First-principles data

At the ωB97M-V//ωB97X-D3(BJ) level, the gas-phase dissociative electron attachment e⁻ + MgCp(NEt2) → Mg(NEt2) + Cp⁻ (remark: not checked against measurements) shows a thermochemical threshold energy at 0 K of 1.93 eV.

At the CCSD(T)//ωB97X-D3(BJ) level, the gas-phase ion-pair formation e⁻ + GaBr3(NCMe) → GaBr2(NCMe)⁺ + Br⁻ + e⁻ (NCMe: acetonitrile) (remark: not checked against measurements) shows a thermochemical threshold energy at 0 K of 6.73 eV.

At the r2SCAN-D4//ωB97X-D3(BJ) level, the gas-phase dissociative ionization e⁻ + YEt2(OH) → YEt2 + OH⁺ + 2 e⁻ (remark: not checked against measurements) shows a thermochemical threshold energy at 0 K of 18.37 eV.

At the B2GP-PLYP-D3(BJ)//ωB97X-D3(BJ) level, the gas-phase ion-pair formation e⁻ + CoCp(PF3) → CoCp⁺ + PF3⁻ + e⁻ (remark: not checked against measurements) shows a thermochemical threshold energy at 0 K of 9.42 eV.